Computed values

1. Pd3Sn4 [C2/m], interstitial H: r2SCAN binding energy of a single interstitial H atom -0.63 eV, lattice volume expansion due to a single hydrogen interstitial 7.5 Å3, change in the cell's net magnetic moment due to a single hydrogen interstitial 0.00 Bohr magnetons
2. Li32Ta31VO64 (lithium tantalum vanadium oxide) [P-6m2]: HSE06 theoretical VBM–CBM gap 2.34 eV
3. Zr2ZnSn3 [Pmma], no spin: r2SCAN density 7.73 g/cm3, cohesive energy of the solid 4.17 eV/atom, electronic density of states at the Fermi level N(EF) 0.418 per eV per atom
4. PdSbSe [P213]: HSE06 theoretical VBM–CBM gap 0.00 eV; vs measured: PdSbSe (phase not stated): band gap = 0 eV (a metal, no gap)
5. UPt intermetallic [Cmcm]: r2SCAN rigidity modulus 31 GPa, modulus of elasticity in tension 84 GPa
6. FeIr4 intermetallic [I4/m], (231) slab: r2SCAN surface energy σ 2.72 J m⁻²
7. CoSbS [P213], compare: mixture: BEEF-vdW E_f (BEEF-vdW) -0.281 eV/atom, BEEF-vdW ensemble standard deviation of the formation energy 0.116 eV/atom, ensemble error estimate for the energy with respect to the mixture of competing phases 137 meV/atom, fraction of the ensemble in which it is lower in energy than the mixture of competing phases 77 %
8. SrAl2Si2 (strontium aluminum silicide) [P-3m1], (10-12) slab: r2SCAN workfunction 2.91 eV